Calculations on a free-standing (101) film of 8 cation layers cut from monoclinic (P21/c) ZrO2 (bare) with r2SCAN on r2SCAN+rVV10 geometries (remark: not checked against measurements) yield a surface energy per unit area (mean of both faces) of 1.70 J/m^2, an E$_{rel}$ (reference: bulk monoclinic P21/c) of 549.2 meV per cation and an absolute difference in E$_{vac}$ between the top and bottom surfaces of 0.01 eV. With PBEsol on r2SCAN+rVV10 geometries, we obtain for a free-standing (111) slab of monoclinic (P21/c) HfO$_{2}$ with 5 cation layers (clean surface) (remark: not checked against measurements) a surface energy per unit area (mean of both faces) of 1.40 J/m^2, an E$_{rel}$ (reference: bulk monoclinic P21/c) of 425.0 meV per cation and an absolute difference in E$_{vac}$ between the top and bottom surfaces of 0.00 eV. With one-shot HSE06 on r2SCAN+rVV10 orbitals and geometries, we obtain for a free-standing (100) film of 12 cation layers cut from tetragonal (P42/nmc) Hf0.5Zr0.5O2 (indexed on a 3.6 × 3.6 × 5.2 Å cell, Hf and Zr in alternate planes, bare) (remark: not checked against measurements; it may have no barrier to the lower form; only metastable) a surface energy per unit area (mean of both faces) of 1.40 J/m^2 and an E$_{rel}$ (reference: bulk monoclinic P21/c) of 395.6 meV per cation.